| crystal | case | functional | remark | dissociation energy at 0 K [eV] |
|---|---|---|---|---|
| gas-phase unimolecular decomposition of the IrOF2 cation to IrOF + F⁺ | - | ωB97M-V//ωB97X-D3(BJ) | not checked against measurements; unsure, as CCSD(T) disagrees | 10.17 |
| gas-phase dissociation ZnH(NMe2)⁻ → ZnH + NMe2⁻ | - | ωB97M-V//ωB97X-D3(BJ) | not checked against measurements; the ion is at best metastable | 2.23 |
| unimolecular decomposition TiCl3(NCO)⁻ → Cl⁻ + TiCl2(NCO) in vacuum | - | ωB97M-V//ωB97X-D3(BJ) | not checked against measurements | 3.20 |
| gas-phase unimolecular decomposition of the WF4(OH) cation to WF3(OH) + F⁺ | - | ωB97M-V//ωB97X-D3(BJ) | not checked against measurements | 13.60 |
| the gas-phase dissociation SnCl2(OiPr)⁺ → SnCl(OiPr)⁺ + Cl | - | ωB97M-V//ωB97X-D3(BJ) | not checked against measurements; the ion is at best metastable | 2.80 |
| gas-phase dissociation AlEtCl2⁺ → AlEtCl + Cl⁺ | - | ωB97M-V//ωB97X-D3(BJ) | not checked against measurements | 8.63 |
| gas-phase dissociation BHF2⁺ (much stretched) → BHF + F⁺ | - | ωB97M-V//ωB97X-D3(BJ) | not checked against measurements; DFT may falsely share the charge between the ion's pieces | 11.94 |
| gas-phase dissociation InMe3(NMe3)⁻ (in loosely held pieces) → InMe3⁻ + NMe3 | - | ωB97M-V//ωB97X-D3(BJ) | not checked against measurements; the ion is at best metastable; a dipole-bound anion wouldn't show in this basis | 0.16 |
| gas-phase dissociation InMeF2⁻ → InF2 + CH3⁻ | - | ωB97M-V//ωB97X-D3(BJ) | not checked against measurements | 4.08 |
| gas-phase dissociation SiMeF3⁻ → SiF3 + CH3⁻ | - | ωB97M-V//ωB97X-D3(BJ) | not checked against measurements; the ion is at best metastable | 3.43 |
| the gas-phase dissociation GaMeCl⁺ → GaMe⁺ + Cl | - | ωB97M-V//ωB97X-D3(BJ) | not checked against measurements | 3.75 |
| Cl atom loss from the rearranged gas-phase CClBr2I⁺ ion to give CBr2I⁺ | - | ωB97M-V//ωB97X-D3(BJ) | not checked against measurements; the ion is at best metastable | 1.06 |
| SH⁺ + Nb dissociation channel of gaseous Nb(SH)⁺ | - | ωB97M-V//ωB97X-D3(BJ) | not checked against measurements | 6.99 |
| gas-phase dissociation HfCpBr⁻ → HfBr⁻ + Cp | - | ωB97M-V//ωB97X-D3(BJ) | not checked against measurements | 4.79 |
| unimolecular decomposition Si5H12⁻ → SiH3 + Si(SiH3)3⁻ in vacuum | - | ωB97M-V//ωB97X-D3(BJ) | not checked against measurements | 0.83 |
| gas-phase reaction HOF⁻ (weakly bound complex) → OF + H⁻ | - | ωB97M-V//ωB97X-D3(BJ) | not checked against measurements | 6.14 |
| the gas-phase dissociation SrF2⁻ → SrF + F⁻ | - | ωB97M-V//ωB97X-D3(BJ) | not checked against measurements | 3.22 |
| reaction WOI2⁺(g) → WOI⁺(g) + I(g) | - | ωB97M-V//ωB97X-D3(BJ) | not checked against measurements | 3.12 |
| gas-phase dissociation CH2FCHF2⁻ (in loosely held pieces) → CH2FCF2⁻ (as loosely held pieces) + H | parent molecule: 1,1,2-trifluoroethane | ωB97M-V//ωB97X-D3(BJ) | not checked against measurements; the ion is at best metastable | 1.61 |
| gas-phase dissociation SnMe3(iPr)⁺ → SnMe3⁺ + iPr | - | ωB97M-V//ωB97X-D3(BJ) | not checked against measurements | 1.16 |
| gas-phase dissociation Ta(NtBu)(NEt2)2⁺ (rearranged) → Ta(NtBu)(NEt2)⁺ (rearranged) + NEt2 | - | ωB97M-V//ωB97X-D3(BJ) | not checked against measurements | 4.14 |
| reaction SnH2(CO)⁺(g) → SnH(CO)⁺(g) + H(g) | - | ωB97M-V//ωB97X-D3(BJ) | not checked against measurements | 1.45 |
| reaction Ru(CO)3(N2)⁺(g) → Ru(CO)2(N2)(g) + CO⁺(g) | - | ωB97M-V//ωB97X-D3(BJ) | not checked against measurements; unsure, as CCSD(T) disagrees | 8.77 |
| gas-phase unimolecular decomposition of the MoO2Cl2(OH2) cation to MoO2Cl(OH2) + Cl⁺ | - | ωB97M-V//ωB97X-D3(BJ) | not checked against measurements | 5.99 |